Q: What does DFT-PBE give for HfGeO4 in Pmn21?
A: The CBM effective mass is 0.35 m₀.